DFT results

Crystal  Space group  System  Theory  Result
PdPt3Si4  Cc, no. 9  -  r²SCAN  D(E) averaged from about 0.4 eV below to about 0.4 eV above E_F 0.235 states/eV per atom; ΔE vs. Pm order -1.382 meV per atom
FeMnCo2Pt8  P-31m  -  r²SCAN  D(E) averaged from about 0.4 eV below to about 0.4 eV above E_F 0.848 states/eV per atom; near-E_F spin polarization -32.91 %; largest on-site spin moment 3.913 μB
Cr2CdC  Cm, no. 8  spins parallel  LDA  D(E) averaged from about 0.4 eV below to about 0.4 eV above E_F 0.855 states/eV per atom
Ba3CaTa4Ir4  I4mm, no. 107  -  GGA-PBEsol  D(E) averaged from about 0.4 eV below to about 0.4 eV above E_F 0.841 states/eV per atom
FePdPt2Ni4  P-4m2, no. 115  -  PBEsol+SOC  D(E) averaged from about 0.4 eV below to about 0.4 eV above E_F 1.226 states/eV per atom; largest on-site spin moment 2.878 μB; maximum absolute site-resolved orbital moment m_orb 0.093 μB
CoGaGe  Pnma  -2.25% biaxial strain in the (001) plane, other dimensions held  GGA-PBEsol  D(E) averaged from about 0.4 eV below to about 0.4 eV above E_F 0.563 states/eV per atom; E_strain 13.43 meV per atom; mean in-plane stress σ_∥ (positive = tensile) -7.096 GPa
Pb4Si7C  Pm, no. 6  -  r²SCAN  D(E) averaged from about 0.4 eV below to about 0.4 eV above E_F 0.210 states/eV per atom
Ge7Si6C3  R3m, no. 160  at 12 GPa  MGGAC  D(E) averaged from about 0.4 eV below to about 0.4 eV above E_F 0.098 states/eV per atom
NiGa3  P4_2/mnm, no. 136  -  LDA  D(E) averaged from about 0.4 eV below to about 0.4 eV above E_F 0.410 states/eV per atom
Ni2Se3S  C2/m  C2/m order with 42% unlike pairs  r2SCAN+D3(BJ)  D(E) averaged from about 0.4 eV below to about 0.4 eV above E_F 0.450 states/eV per atom
MgCdCu3Sn  P63mc  on the lattice of MgCdCu3Ga  GGA-PBEsol  D(E) averaged from about 0.4 eV below to about 0.4 eV above E_F 0.239 states/eV per atom
TiMo3S2Se4Te2  P3m1, no. 156  -  SOGGA  D(E) averaged from about 0.4 eV below to about 0.4 eV above E_F 0.321 states/eV per atom; near-E_F spin polarization 2.72 %; largest on-site spin moment 0.149 μB
MnPd2Al4  R-3m, no. 166  spins alternating (0001) planes  GGA-PBEsol  D(E) averaged from about 0.4 eV below to about 0.4 eV above E_F 0.538 states/eV per atom; largest on-site spin moment 2.125 μB; E − E_FM (FM-initialized reference) 0.94 meV per Mn atom
Sn7Ge4Si  P3m1, no. 156  -  GGA-PBEsol  D(E) averaged from about 0.4 eV below to about 0.4 eV above E_F 0.131 states/eV per atom
NpAlGa  P6/mmm  P6/mmm order with 20% unlike pairs  HSE06  D(E) averaged from about 0.4 eV below to about 0.4 eV above E_F 0.531 states/eV per atom; near-E_F spin polarization 15.89 %; largest on-site spin moment 3.837 μB
CrMoB4  P6/mmm, no. 191  -  MS-PBEl  D(E) averaged from about 0.4 eV below to about 0.4 eV above E_F 0.375 states/eV per atom; near-E_F spin polarization 12.48 %; largest on-site spin moment 2.150 μB